Computed values

PET-OMAD-S (machine-learned potential) run on TiSi4C5 in Imm2 finished: formation energy from the elements = -0.2 eV atom⁻¹
vdW-DF-C09 run on Ba₆SSe₃Te₂ in C2/m (remark: doubtful: it includes the strain energy of another functional's geometry) finished: formation energy from the elements = -2.2 eV atom⁻¹
HSE06+D3(BJ) run on Hf₄ZrS₉Te in P3m1 finished: formation energy from the elements = -1.8 eV atom⁻¹
r2SCAN run on Zr₂SnN in R3m finished: formation energy from the elements = -1.2 eV atom⁻¹
PET-OMAD-S (machine-learned potential) run on Ta₂V₂CN in Pm finished: formation energy from the elements = -0.8 eV atom⁻¹
PBEsol run on La2Al3C in Imm2 finished: formation energy from the elements = -0.2 eV atom⁻¹
PBEsol run on Nb2VFe3Ir3Ni3 in P-1 (remark: doubtful) finished: formation energy from the elements = -0.3 eV atom⁻¹
LDA run on NaAuF₄ in I4/mcm finished: formation energy from the elements = -1.9 eV atom⁻¹